Simulation summary

Mg₂LaSi₂ (No. 123), neutral Si antisite on the Mg site (SiMg), 40 atoms per supercell; r2SCAN; average nearest-neighbor outward relaxation at the defect site: -0.025 Å; maximum change in position of a host atom: 0.090 Å
Nb₈Al (No. 69), neutral Al vacancy (VAl), 36 atoms per supercell; r2SCAN; average nearest-neighbor outward relaxation at the defect site: -0.014 Å; maximum change in position of a host atom: 0.156 Å